r²SCAN+rVV10 gives BiSeCl [Pnma] a shear modulus of 13.7 GPa, a Young's modulus of 35.3 GPa, a Poisson's ratio σ of 0.28, a volumetric mass density of 6.74 g/cm3, a bulk modulus B of 23.4 GPa and a Ranganathan–Ostoja-Starzewski anisotropy index of 2.6.